With DFT-HSE06, we obtain for the S-S pair (S_O–S_O) in monoclinic HfO2 in P21/c (remark: S_O–S_O(+6) may not be converged; the host may rearrange around S_O–S_O(+6); a level of S_O–S_O may be missing) a complex binding energy (isolated defects minus complex) for S_O^•• + S_O^•••• ⇌ (S_O-S_O)^•••••• of -0.03 eV.